First-principles data

| Compound | Symmetry | System | Method | Result |
|---|---|---|---|---|
| TiVO4 | I-4m2, tetragonal | +3.6% biaxial strain in the (001) plane | DFT-LDA | computed energy band gap 0.00 eV |
| ZrSnSe4 | Imma | - | DFT (PBE) | near-Fermi-level density of states (DOS, window half-width ≈ 0.4 eV) 0.278 states/eV per atom |
| LuBiSc2O6 | R32 | - | PW91 | computed energy band gap 1.68 eV |
| Mn2ZrSnO6 | R3 | - | DFT (PBEsol) | computed direct band gap 1.138 eV |